1. an O vacancy with 2 N in place of 2 O beside it near the interface of amorphous HfO2 on amorphous SiO2, 0.3 Å into the amorphous HfO2 from interface 1: HSE06 hybrid DFT (remark: one site in one model; a metastable level; includes a wider rearrangement of the stack; this method missed its lab check) transition level above valence band of amorphous HfO2 (+1/0) 1.30 eV, transition level above valence band of amorphous HfO2 (0/-1) 5.29 eV, transition level above valence band of amorphous HfO2 (-1/-2) 4.07 eV